Computed values

compound & system & theory & remark & result \\
\hline
bare Mo(110) surface & reaction Mo(NMe2)4 → Mo(NMe2)3* + NMe2* (Mo(NMe2)4 = tetrakis(dimethylamido)molybdenum), 1.12 nm² cell & r²SCAN+rVV10 & this method missed its lab check on barriers; a higher saddle may lie on the way; other bonds change too; the adsorbed molecule has a nearly broken bond & activation barrier (from the adsorbed state) 0.05 eV \\
α-cristobalite SiO2(101) with 4.9 single silanols per nm² & etch step (*O)Si(OH)3 + H2O(g) + H2O(g) → *OH + H2O(g) + Si(OH)4(g) (H2O breaking the last Si-O back bond, with a second H2O as the proton's relay; once the site has reacted with 2 H2O), 1.63 nm² cell & ωB97M-V//r²SCAN+rVV10 & r2SCAN+rVV10 missed its lab check on barriers; a higher saddle may lie on the way; the saddle covers only a later part of the step & activation barrier (from the adsorbed state) 2.47 eV; transition-state energy (relative to the separated reactants) 1.11 eV \\